DFT results

r²SCAN+rVV10 gives the band of the scissor of CH2 bonded to two C (mixed with the bend of CH bonded to two C and Ir; C-C stretch of CH bonded to two C and Ir; 5 modes per cell) at the reacting site after the step O-H* + Ir(EtCp)(cod) → O-Ir(cod)* + EtCpH (cod = 1,5-cyclooctadiene) on α-cristobalite SiO2(101) with a single-silanol density of 4.9 nm⁻² (cell area 1.6 nm²) (remark: not checked against measurements; the product may have lower forms) an IR intensity per cell with the field normal to the surface of 6.2 km/mol.